free-standing (110) slab of tetragonal (P42/nmc) HfO₂ with 3 cation layers, indices defined for lattice constants 3.6, 3.6, 5.2 Å, nothing adsorbed by LDA on r2SCAN+rVV10 geometries (remark: not checked against measurements; the film left that phase as it relaxed, and what it became depends on the search) -> surface excess energy per unit area relative to the parent crystal, averaged over both sides 1.674 J/m^2, relative energy ΔE referenced to monoclinic P21/c bulk 1020.0 meV per cation, magnitude of the vacuum potential step across the slab 0.01 eV
Pca2_1 ZrO₂ (001) slab in vacuum (6 cation layers), polar axis c, with 2 × (OH⁻ added on the positive face and H⁺ added on the negative face) per 27 Å² cell, faces named by its polarization as cut by one-shot HSE06 on r2SCAN+rVV10 orbitals and geometries (remark: not checked against measurements; the film left that phase as it relaxed, and what it became depends on the search) -> surface excess energy per unit area relative to the parent crystal and gaseous H₂O at 0 K, averaged over both sides 0.218 J/m^2, formation energy relative to monoclinic P21/c bulk and gas-phase H₂O at 0 K 122.8 meV per cation
Pca2_1 Hf₀.₅Zr₀.₅O₂ (011) slab in vacuum (8 cation layers), 3 F⁻ added at the positive polar surface and 3 F replacing O at the negative one per 75 Å², 1×2 in-plane supercell, polar c axis, Hf planes alternating with Zr planes by LDA on r2SCAN+rVV10 geometries (remark: not checked against measurements; includes the effect of the field from its faces' net charge) -> surface excess energy per unit area, averaged over the top and bottom surfaces and referenced to the crystal and free HF and H₂O at 0 K 0.824 J/m^2, ΔE vs. bulk m-phase (P21/c) and free HF and H₂O at 0 K 284.4 meV per cation
freestanding ZnO thin film with (0001) orientation and 3 cation layers derived from the wurtzite structure (P63mc), bare, faces named by its polarization as cut by r2SCAN on r2SCAN+rVV10 geometries (remark: not checked against measurements; the film left that phase as it relaxed, and what it became depends on the search) -> surface excess energy per unit area relative to the parent crystal, averaged over both sides 1.030 J/m^2, relative energy (bulk P63mc wurtzite taken as zero) 387.6 meV per cation, vacuum level step across the film (positive-polarization side minus negative-polarization side) -0.01 eV
freestanding GaN thin film with (0001) orientation and 3 cation layers derived from the wurtzite structure (P63mc), bare, faces named by its polarization as cut by PBEsol on r2SCAN+rVV10 geometries (remark: not checked against measurements; the film left that phase as it relaxed, and what it became depends on the search) -> surface excess energy per unit area relative to the parent crystal, averaged over both sides 1.785 J/m^2, relative energy (bulk P63mc wurtzite taken as zero) 652.4 meV per cation, vacuum level step across the film (positive-polarization side minus negative-polarization side) 0.00 eV
free-standing brookite TiO₂(100) slab with 2 cation layers, indices defined for lattice constants 9.2, 5.4, 5.1 Å, nothing adsorbed by r2SCAN+rVV10 (remark: not checked against measurements; the film left that phase as it relaxed, and what it became depends on the search) -> surface excess energy per unit area relative to the parent crystal, averaged over both sides 1.002 J/m^2, magnitude of the vacuum potential step across the slab 0.00 eV